Computed values

* HLaSnZn [No. 129]: HSE06 bandgap calculated with spin–orbit coupling (SOC) 0.00 eV
* Au$_2$Ga$_3$Pd [No. 26]: r²SCAN bandgap calculated with spin–orbit coupling (SOC) 0.00 eV